Calculated properties

According to r²SCAN+U, CoGaO3 in R-3 has an occupation n_3d per Co atom of 7.1, a barycentre of the filled part of the Co 3d band referenced to the valence band edge Ev of -1.89 eV, an occupation n_4s per Ga atom of 0.5, a barycentre of the filled part of the Ga 4s band referenced to the valence band edge Ev of -6.07 eV, an occupation n_4p per Ga atom of 0.7 and a barycentre of the filled part of the Ga 4p band referenced to the valence band edge Ev of -4.29 eV.
At the r²SCAN level, Sr2Mg4Sn3Bi in P-4m2 shows a dNN(Mg–Sn) of 2.74 Å, a dNN(Mg–Bi) of 2.93 Å and a dNN(Sr–Mg) of 3.73 Å.